one O atom on free-standing graphene with a six-atom hole (one ring) whose 6 rim atoms each carry one F, where it lands; r2SCAN+rVV10; harmonic wavenumber of the guest with the sheet held still (highest mode): 754 cm-1; harmonic wavenumber of the guest with the sheet held still (2nd highest mode): 488 cm-1; harmonic wavenumber of the guest with the sheet held still (3rd highest mode): 407 cm-1